DFT results

Calculations on an O atom (bonded to 3 Ga and 1 Zn; to 2 Ga and 1 Zn without the defect; 1.76 Å from the defect) at an O vacancy holding one H (charge -1; as H on metal; the missing O was bonded to 3 Ga; nearest metals Ga at 1.5 Å, Ga at 2.0 Å, Zn at 2.7 Å, Ga at 2.8 Å and Zn at 3.4 Å) in a-GaZnO (Ga:Zn = 2:1) with r²SCAN (remark: such values missed their lab check; a learned potential made the glass; metals trap two of the electrons) yield an oxygen-17 quadrupolar coupling C_Q of 2.76 MHz and an asymmetry parameter of the nuclear quadrupole interaction of 0.84.
With HSE06 on r2SCAN geometries, we obtain for an O atom (bonded to 1 In, 2 Ga and 1 Zn; 3.60 Å from the defect) at interstitial H (charge -1; as H on metal; nearest metals In at 1.8 Å, In at 1.9 Å, Ga at 2.9 Å, Ga at 3.0 Å and Ga at 3.1 Å) in amorphous In-Ga-Zn oxide (In:Ga:Zn = 3:2:1) (remark: such values missed their lab check; a learned potential made the glass; usually not the lowest form at this charge; includes a lasting rearrangement of the glass) an oxygen-17 quadrupolar coupling C_Q of -1.22 MHz.
Calculations on an O atom (bonded to 1 Ga and 3 Zn; 2.62 Å from the defect) at an O vacancy holding one H (charge -1; as H on metal; the missing O was bonded to 1 Ga and 2 Zn; nearest metals Zn at 1.5 Å, Ga at 1.6 Å, Zn at 1.9 Å, Ga at 3.2 Å and Zn at 3.2 Å) in a-GaZnO (Ga:Zn = 1:2) with r²SCAN (remark: such values missed their lab check; a learned potential made the glass; metals trap two of the electrons, and in HSE06 such forms are almost never as stable as charge +1) yield an oxygen-17 quadrupolar coupling C_Q of -2.19 MHz and an asymmetry parameter of the nuclear quadrupole interaction of 0.42.
Calculations on an O atom (neighbours Ga at 1.81 Å (which has 4 O), Ga at 1.82 Å (4 O), Zn at 2.07 Å (4 O); 3.41 Å from the defect) at an O vacancy (charge 0; the missing O was bonded to 2 Ga and 1 Zn; nearest metals Ga at 1.2 Å, Ga at 1.6 Å, Zn at 2.5 Å, Ga at 3.1 Å and Ga at 3.3 Å) in a-GaZnO (Ga:Zn = 5:1) with LAK on r2SCAN geometries (remark: such values missed their lab check; a learned potential made the glass) yield an oxygen-17 quadrupolar coupling C_Q of -5.25 MHz and an asymmetry parameter of the nuclear quadrupole interaction of 0.63.
With LAK on r2SCAN geometries, we obtain for an O atom (bonded to 1 In and 2 Ga; 3.03 Å from the defect) at interstitial H (charge -1; as a hydroxyl; nearest metals In at 2.5 Å, In at 2.6 Å, In at 2.6 Å, Ga at 2.7 Å and Zn at 3.0 Å) in amorphous In-Ga-Zn oxide (In:Ga:Zn = 5:1:3) (remark: such values missed their lab check; a learned potential made the glass; it may ionize in a larger cell; metals trap two of the electrons, and in HSE06 such forms are almost never as stable as charge +1) an oxygen-17 quadrupolar coupling C_Q of 4.71 MHz.
Calculations on an O atom (bonded to 4 In; 3.78 Å from the defect) at interstitial H (charge -1; as a hydroxyl; nearest metals In at 2.4 Å, Ga at 2.4 Å, In at 2.6 Å, In at 2.6 Å and In at 3.1 Å) in amorphous In-Ga oxide (In:Ga = 2:1) with r²SCAN (remark: such values missed their lab check; a learned potential made the glass; metals trap two of the electrons, and in HSE06 such forms are almost never as stable as charge +1; includes a lasting rearrangement of the glass) yield an oxygen-17 quadrupolar coupling C_Q of 2.12 MHz and an asymmetry parameter of the nuclear quadrupole interaction of 0.76.
With HSE06 on r2SCAN geometries, we obtain for an O atom (bonded to 1 Ga and 2 Zn; 3.87 Å from the defect) at an O vacancy (charge 0; the missing O was bonded to 1 Ga and 2 Zn; nearest metals Zn at 1.6 Å, Ga at 1.6 Å, Zn at 2.1 Å, Zn at 3.3 Å and Ga at 3.3 Å) in amorphous indium gallium zinc oxide with an atomic ratio of In:Ga:Zn = 1:1:2 (remark: such values missed their lab check; a learned potential made the glass; includes a lasting rearrangement of the glass) an oxygen-17 quadrupolar coupling C_Q of -2.81 MHz.
With HSE06 on r2SCAN geometries, we obtain for an O atom (bonded to 1 In and 3 Zn; 3.97 Å from the defect) at interstitial H (charge +1; as a hydroxyl; nearest metals Zn at 2.4 Å, Ga at 2.6 Å, Zn at 2.6 Å, Zn at 2.7 Å and In at 2.8 Å) in amorphous indium gallium zinc oxide with an atomic ratio of In:Ga:Zn = 5:1:6 (remark: such values missed their lab check; a learned potential made the glass) an oxygen-17 quadrupolar coupling C_Q of -2.41 MHz.
With r²SCAN, we obtain for an O atom (bonded to 1 In, 1 Ga and 1 Zn at 1.88 to 2.12 Å) in amorphous indium gallium zinc oxide with an atomic ratio of In:Ga:Zn = 4:1:1 (quenched structure 7, no defects) (remark: such values missed their lab check; a learned potential made the glass) an oxygen-17 quadrupolar coupling C_Q of 3.37 MHz and an asymmetry parameter of the nuclear quadrupole interaction of 0.25.
Calculations on an O atom (bonded to 4 Zn; 3.78 Å from the defect) at an O vacancy (charge +2; the missing O was bonded to 3 In and 1 Zn; nearest metals In at 2.3 Å, In at 2.4 Å, In at 2.7 Å, Zn at 2.8 Å and Zn at 3.2 Å) in a-InZnO (In:Zn = 1:5) with LAK on r2SCAN geometries (remark: such values missed their lab check; a learned potential made the glass) yield an oxygen-17 quadrupolar coupling C_Q of 1.28 MHz.
With r²SCAN, we obtain for an O atom (bonded to 1 In, 1 Ga and 2 Zn; to 1 In and 3 Zn without the defect; 1.72 Å from the defect) at an O vacancy (charge 0; the missing O was bonded to 2 Ga and 1 Zn; nearest metals Ga at 1.0 Å, Ga at 2.0 Å, Zn at 2.4 Å, Zn at 3.1 Å and Zn at 3.6 Å) in amorphous indium gallium zinc oxide with an atomic ratio of In:Ga:Zn = 1:3:6 (remark: such values missed their lab check; a learned potential made the glass) an oxygen-17 quadrupolar coupling C_Q of 2.95 MHz and an asymmetry parameter of the nuclear quadrupole interaction of 0.89.
Calculations on an O atom (bonded to 2 In and 2 Zn; 3.10 Å from the defect) at an O vacancy with one H 2.3 Å away (charge +1; as H on metal; the missing O was bonded to 1 In, 1 Ga and 1 Zn; the metals nearest to the vacant site are In at 2.1 Å, Zn at 2.4 Å, Ga at 3.3 Å, In at 3.5 Å and Zn at 3.7 Å) in low-density non-crystalline InGaZnO4 (mass density 5.24 g/cm³) with HSE06 on r2SCAN geometries (remark: such values missed their lab check; a learned potential made the glass; includes a lasting rearrangement of the glass) yield an oxygen-17 quadrupolar coupling C_Q of -2.42 MHz.
With r²SCAN, we obtain for an O atom (bonded to 2 In and 1 Ga; 2.63 Å from the defect) at an O vacancy with one H 2.3 Å away (charge -1; as H on metal; the missing O was bonded to 3 In; the metals nearest to the vacant site are In at 1.5 Å, In at 1.9 Å, In at 2.3 Å, In at 3.1 Å and In at 3.5 Å) in amorphous In-Ga-Zn oxide (In:Ga:Zn = 10:1:1) (remark: such values missed their lab check; a learned potential made the glass; it may ionize in a larger cell; metals trap two of the electrons, and in HSE06 such forms are almost never as stable as charge +1) an oxygen-17 quadrupolar coupling C_Q of -4.56 MHz and an asymmetry parameter of the nuclear quadrupole interaction of 0.65.
With HSE06 on r2SCAN geometries, we obtain for an O atom (bonded to 2 Ga and 1 Zn; 3.53 Å from the defect) at an O vacancy (charge +2; the missing O was bonded to 3 In and 1 Zn; nearest metals In at 2.2 Å, In at 2.4 Å, In at 2.4 Å, Zn at 2.9 Å and Ga at 3.5 Å) in amorphous In-Ga-Zn oxide (In:Ga:Zn = 2:1:1) (remark: such values missed their lab check; a learned potential made the glass; includes a lasting rearrangement of the glass) an oxygen-17 quadrupolar coupling C_Q of -5.23 MHz.
With r²SCAN, we obtain for an O atom (bonded to 3 Ga; 3.23 Å from the defect) at an O vacancy with one H 3.0 Å away (charge +1; as H on metal; the missing O was bonded to 2 In and 2 Ga; the metals nearest to the vacant site are In at 2.2 Å, Ga at 2.4 Å, Ga at 2.4 Å, In at 2.8 Å and Ga at 3.4 Å) in amorphous In-Ga oxide (In:Ga = 1:1) (remark: such values missed their lab check; a learned potential made the glass) an oxygen-17 quadrupolar coupling C_Q of 5.16 MHz and an asymmetry parameter of the nuclear quadrupole interaction of 0.40.
Calculations on an O atom (neighbours Ga at 1.85 Å (which has 4 O), Ga at 1.90 Å (4 O), Zn at 1.92 Å (4 O); 2.28 Å from the defect) at an O vacancy (charge 0; the missing O was bonded to 1 In, 1 Ga and 2 Zn; nearest metals In at 1.5 Å, Zn at 1.8 Å, Ga at 2.0 Å, Zn at 2.5 Å and Ga at 3.6 Å) in amorphous indium gallium zinc oxide with an atomic ratio of In:Ga:Zn = 1:3:2 with r²SCAN (remark: such values missed their lab check; a learned potential made the glass) yield an oxygen-17 quadrupolar coupling C_Q of 5.18 MHz and an asymmetry parameter of the nuclear quadrupole interaction of 0.59.